DFT results

(001)-oriented polar orthorhombic Hf$_{0.5}$Zr$_{0.5}$O$_{2}$ (space group Pca2_1) between short-circuited (110)-oriented tungsten electrodes, 8 cation planes thick, ordered alloy, bcc W strained to fit the film, abrupt single-domain model, polarization counted from cubic fluorite, with V in place of all the outermost cations and 1/2 O added for each outermost cation at its top interface, at the bottom electrode | RPBE on r²SCAN+rVV10 geometries (remark: the same calculation in r2SCAN+rVV10 missed its lab check; sensitive to spin; includes any change in the interface's bonding) | change in the electron barrier on polarization switching (pointing away from the electrode minus toward it) -0.40 eV
(001)-oriented polar orthorhombic Hf$_{0.5}$Zr$_{0.5}$O$_{2}$ (space group Pca2_1) between short-circuited (110)-oriented molybdenum electrodes, 8 cation planes thick, ordered alloy, bcc Mo strained to fit the film, abrupt single-domain model, polarization counted from cubic fluorite, with 1 O added for each outermost cation at its top interface, at the bottom electrode | r²SCAN+rVV10 (remark: this method missed its lab check; includes any change in the interface's bonding) | change in the electron barrier on polarization switching (pointing away from the electrode minus toward it) 0.09 eV | effective screening length 0.008 Å
(111)-oriented polar orthorhombic HfO$_{2}$ (space group Pca2_1) between short-circuited (0001)-oriented ruthenium electrodes, 6 cation planes thick, hcp Ru strained to fit the film, abrupt single-domain model, polarization counted from cubic fluorite, with 1/2 F added for each outermost cation at its top interface, at the top electrode | r²SCAN+rVV10 (remark: this method missed its lab check; includes any change in the interface's bonding) | change in the electron barrier on polarization switching (pointing away from the electrode minus toward it) 0.33 eV | effective screening length 0.046 Å
a shorted capacitor of polar (Pca21) Hf0.5Zr0.5O2 (001) between Si-ended CoSi2(001) electrodes, 8 cation planes thick, ordered alloy, fluorite-type CoSi2 strained to fit the film, abrupt single-domain model, polarization counted from cubic fluorite, with 1/2 O added and 1/2 H added for each outermost cation at its top interface, at the bottom electrode | r²SCAN+rVV10 (remark: this method missed its lab check; the electrode is strained by up to 5.1%; an electrode reconstructed; electrons in the film probably pin an interface's barrier; includes any change in the interface's bonding) | change in the electron barrier on polarization switching (pointing away from the electrode minus toward it) -0.20 eV
(001)-oriented polar orthorhombic Hf$_{0.5}$Zr$_{0.5}$O$_{2}$ (space group Pca2_1) between short-circuited nitrogen-terminated HfN(111) electrodes, NaCl-type HfN strained onto a cation-ordered film of 8 cation planes, sharp-interface monodomain model, polarization relative to the cubic CaF₂-type structure | r²SCAN+rVV10 (remark: this method missed its lab check; the electrode is strained by up to 5.3%; an electrode reconstructed; sensitive to spin; includes any change in the interface's bonding) | change in the electron barrier on polarization switching (pointing away from the electrode minus toward it) 0.75 eV | effective screening length 0.071 Å
(001)-oriented polar orthorhombic Hf$_{0.5}$Zr$_{0.5}$O$_{2}$ (space group Pca2_1) between short-circuited titanium-terminated TiN(111) electrodes, 8 cation planes thick, ordered alloy, rock-salt TiN strained to fit the film, single domain, polarization counted from cubic fluorite, with Ge in place of all the outermost cations at its top interface, at the bottom electrode | RPBE on r²SCAN+rVV10 geometries (remark: the same calculation in r2SCAN+rVV10 missed its lab check; an interface reacted; includes any change in the interface's bonding) | change in the electron barrier on polarization switching (pointing away from the electrode minus toward it) 0.50 eV
(111)-oriented polar orthorhombic Hf$_{0.5}$Zr$_{0.5}$O$_{2}$ (space group Pca2_1) between short-circuited (0001)-oriented ruthenium electrodes, 6 cation planes thick, ordered alloy, hcp Ru strained to fit the film, abrupt single-domain model, polarization counted from cubic fluorite, with V in place of all the outermost cations and 1/2 O added for each outermost cation at its top interface, at the bottom electrode | spin-polarized r²SCAN+rVV10 on geometries relaxed without spin (remark: the same calculation in r2SCAN+rVV10 missed its lab check; sensitive to spin; includes any change in the interface's bonding) | change in the electron barrier on polarization switching (pointing away from the electrode minus toward it) -0.17 eV
T-phase (P4mm) PbZr$_{0.5}$Ti$_{0.5}$O$_{3}$ (001) layer between two grounded Al (001) contacts, 16 cation planes thick, ending in (Zr,Ti)O2 below and PbO above, ordered alloy, fcc Al strained to fit the film, abrupt single-domain model, at the bottom electrode | PBEsol on r²SCAN+rVV10 geometries (remark: the same calculation in r2SCAN+rVV10 missed its lab check; an electrode reconstructed; carriers spilled into the film in r2SCAN+rVV10, so barriers and fields reflect a pinned band edge, not the interface; includes any change in the interface's bonding) | change in the electron barrier on polarization switching (pointing away from the electrode minus toward it) -0.66 eV
slab of hexagonal wurtzite Al$_{0.86}$B$_{0.14}$N(0001) in contact on both sides with the N-terminated surface of short-circuited MoN(0001) electrodes, 8 cation layers, cation-ordered alloy with the minority species in zigzag chains, NiAs-structured MoN strained into lattice match with the film, sharp-interface monodomain model | RPBE on r²SCAN+rVV10 geometries (remark: the same calculation in r2SCAN+rVV10 missed its lab check; the electrode is strained by up to 6.4%; an electrode reconstructed; sensitive to spin; includes any change in the interface's bonding) | change in the electron barrier on polarization switching (pointing away from the electrode minus toward it) 1.39 eV
V(110)/wz-GaN(0001)/V(110) heterostructure under short-circuit conditions, 8 cation planes, bcc V adopting the film's in-plane lattice, monodomain film | RPBE on r²SCAN+rVV10 geometries (remark: the same calculation in r2SCAN+rVV10 missed its lab check; an interface reacted; a band edge is near the Fermi level in r2SCAN+rVV10, so carriers may spill into the film; includes any change in the interface's bonding) | change in the electron barrier on polarization switching (pointing away from the electrode minus toward it) -1.08 eV
(001)-oriented polar orthorhombic HfO$_{2}$ (space group Pca2_1) between short-circuited nitrogen-terminated WN(0001) electrodes, sharp-interface monodomain model, 8 cation planes, WN (NiAs prototype) strained to the film's in-plane cell, cubic fluorite reference for P | r²SCAN+rVV10 (remark: this method missed its lab check; the electrode is strained by up to 6.7%; an electrode reconstructed; includes any change in the interface's bonding) | change in the electron barrier on polarization switching (pointing away from the electrode minus toward it) -3.17 eV | effective screening length -0.151 Å
(001)-oriented polar orthorhombic Hf$_{0.5}$Zr$_{0.5}$O$_{2}$ (space group Pca2_1) between short-circuited (110)-oriented gold electrodes, single-domain ordered-alloy film of 8 cation layers, abrupt interfaces, fcc-Au coherently strained to the film, cubic fluorite as the polarization reference | LDA on r²SCAN+rVV10 geometries (remark: the same calculation in r2SCAN+rVV10 missed its lab check; the electrode is strained by up to 6.0%; an electrode reconstructed; includes any change in the interface's bonding) | change in the electron barrier on polarization switching (pointing away from the electrode minus toward it) -0.06 eV